DFT results

r2SCAN+D3(BJ) predicts that substitutional antimony on the indium site (Sb$_\text{In}$) in Bi2Te3-type In$_2$Te$_3$ (1/14 substitution) (remark: doubtful: the cells may differ in a second way, such as a distortion that only some of them made, so their differences needn't come from the stated change) has a c-axis lattice parameter of 30.65 angstrom, an avg. dopant–NN distance (6 neighbors) of 3.128 angstrom and a relative variation of the volume per atom of 4.719 %.